Simulation summary

Ba₃Cl₂O₅Tb₂ (I4/mmm, tetragonal) was studied in r2SCAN, where its per-atom electron population of the occupied Ba(5p) states equals 5.9, its Ba 5p-band center vs. VBM (occupied states) equals -11.38 eV, its per-atom electron population of the occupied Tb(5d) states equals 1.4, its Tb 5d-band center vs. VBM (occupied states) equals -1.95 eV, its per-atom electron population of the occupied O(2p) states equals 5.1 and its O 2p-band center vs. VBM (occupied states) equals -1.27 eV.